Simulation summary

r2SCAN+rVV10 predicts that cubic CdF₂(110) on an olivine-type Ca₂GeO₄(010) substrate has a work of separation of 1.49 J/m², a shortest distance across of 2.18 Å and an interface dipole of -0.0736 eV.